Simulation summary

With r2SCAN, we obtain for TaMnRuSi [F4̄3m] a mean Bader basin volume (Ta) of 12.3 Å³, a mean Bader basin volume (Mn) of 11.4 Å³, a mean Bader basin volume (Ru) of 16.5 Å³ and a mean Bader basin volume (Si) of 12.8 Å³.
Calculations on Ca₂Au₇Zn [P4̄m2] with r2SCAN yield a mean Bader basin volume (Ca) of 13.8 Å³, a mean Bader basin volume (Au) of 23.8 Å³ and a mean Bader basin volume (Zn) of 13.9 Å³.
With r2SCAN, we obtain for YPdGa [P6̄m2] a mean Bader basin volume (Y) of 15.5 Å³, a mean Bader basin volume (Pd) of 24.5 Å³ and a mean Bader basin volume (Ga) of 20.5 Å³.
Calculations on Ca₆In₂NF [Fm3̄m] with r2SCAN yield a mean Bader basin volume (Ca) of 15.5 Å³, a mean Bader basin volume (In) of 56.8 Å³, a mean Bader basin volume (N) of 19.0 Å³ and a mean Bader basin volume (F) of 15.5 Å³.
With r2SCAN, we obtain for Sr₂MgSbO₆ [R3̄] a mean Bader basin volume (Sr) of 16.2 Å³, a mean Bader basin volume (Mg) of 4.4 Å³, a mean Bader basin volume (Sb) of 8.4 Å³ and a mean Bader basin volume (O) of 13.7 Å³.
Calculations on Cs2CuMnBr6 [P4/nmm] with r²SCAN+U+rVV10 yield a mean Bader basin volume (Cs) of 35.8 Å³, a mean Bader basin volume (Cu) of 12.4 Å³, a mean Bader basin volume (Mn) of 12.1 Å³ and a mean Bader basin volume (Br) of 33.9 Å³.
With r2SCAN, we obtain for KSrReH₉ [Pnma] a mean Bader basin volume (K) of 20.5 Å³, a mean Bader basin volume (Sr) of 18.8 Å³, a mean Bader basin volume (Re) of 13.6 Å³ and a mean Bader basin volume (H) of 8.5 Å³.
Calculations on Sr₂Ir₃In₅ [Cmc2₁] with r2SCAN yield a mean Bader basin volume (Sr) of 17.8 Å³, a mean Bader basin volume (Ir) of 27.8 Å³ and a mean Bader basin volume (In) of 21.4 Å³.
With r2SCAN, we obtain for Sr₆ScRu₂O₁₂ [C2/m] a mean Bader basin volume (Sr) of 16.7 Å³, a mean Bader basin volume (Sc) of 7.8 Å³, a mean Bader basin volume (Ru) of 9.8 Å³ and a mean Bader basin volume (O) of 14.0 Å³.
Calculations on PrPdSb2 [P4/nmm] with r²SCAN+rVV10 yield a mean Bader basin volume (Pr) of 21.1 Å³, a mean Bader basin volume (Pd) of 19.4 Å³ and a mean Bader basin volume (Sb) of 29.5 Å³.
With r2SCAN, we obtain for Ti₃Zn [Pm3̄m] a mean Bader basin volume (Ti) of 14.3 Å³ and a mean Bader basin volume (Zn) of 21.6 Å³.
Calculations on KRu₂O₈ [C2/m] with r2SCAN yield a mean Bader basin volume (K) of 20.0 Å³, a mean Bader basin volume (Ru) of 11.3 Å³ and a mean Bader basin volume (O) of 17.5 Å³.